Computed values

Within r2SCAN, Al2BeSeTe3 (P1, triclinic) (+1.5% axial strain in the [100] direction) is found to have a calculated direct band gap of 2.124 eV.